Task: estimate the HSE result for Mn(SH)Br [#31].
Answer: calculated E<sub>g</sub>^dir 3.81 eV

Task: estimate the r²SCAN result for Zr<sub>2</sub>SbO<sub>6</sub> [#9] (no spin).
Answer: mean atomic volume 12 Å³/atom

Task: estimate the r²SCAN result for TmPtScO<sub>5</sub> [#156] (remark: 4f levels left out).
Answer: calculated energy band gap 2.2 eV

Q: What does r2SCAN+rVV10 give for NbSeF2 [P4/mmm]?
A: The ρ is 4.42 g/cc, the energy above the convex hull of competing phases is 83 meV per atom and the atomization energy per atom is 5.16 eV/atom.

Task: estimate the PBEsol+DMFT at 600 K with a fixed double counting result for Ti2VN3 [Immm].
Answer: share of the density of states projected onto magnetic ions at the poorer gap edge in dynamical mean-field theory (0 if there is no gap or a wide band sets it) 0.00 %

Q: What does r²SCAN give for Cu<sub>3</sub>ZrO<sub>5</sub> [#2]?
A: The ρ is 6.14 g/cc, the energy above the convex hull of competing phases is 37 meV per atom and the atomization energy per atom is 5.23 eV/atom.

Q: What does r2SCAN+rVV10 give for TiIr<sub>2</sub>O<sub>7</sub> [#3]?
A: The ρ is 8.13 g/cc, the energy above the convex hull of competing phases is 41 meV per atom, the atomization energy per atom is 5.58 eV/atom and the DOS at the Fermi level is 0.29 per eV per atom.

Task: estimate the r2SCAN+rVV10 result for LiCdBi [#216].
Answer: ρ 7.02 g/cc, atomization energy per atom 2.11 eV/atom and DOS at the Fermi level 0.022 per eV per atom

Task: estimate the PBEsol+DMFT at 600 K with a fixed double counting, paramagnetic result for Fe<sub>2</sub>Pd<sub>3</sub>CuAl<sub>6</sub> [#164] (double counting: fixed, bands: pbesol, kelvin: 600).
Answer: PM-state E<sub>gap</sub> (DMFT) 0.0 eV, ratio of the DMFT effective mass to the band mass 2.42, Sommerfeld parameter γ per f.u. in dynamical mean-field theory (DMFT) 34.5 mJ/(mol K²), maximum persistent local moment μ<sub>loc</sub> (one Cartesian component, paramagnetic DMFT) 0.89 Bohr magnetons and max. local √⟨m_z²⟩ (DMFT) 1.84 Bohr magnetons

Q: What does r²SCAN give for YMo3N6 [P63/mcm]?
A: The magnetic moment per atom is 0.0 μB per atom.

Q: What does r2SCANh give for Li6Mg7HfP8 [F-43m]?
A: The magnetic moment per atom is 0.0 μB per atom.

Task: estimate the r2SCAN+rVV10 result for YSnVS<sub>5</sub> [#11].
Answer: largest atom-resolved magnetic moment 1.66 Bohr magnetons and energy by which FM order is favored over the best competing order -37.7 meV per magnetic atom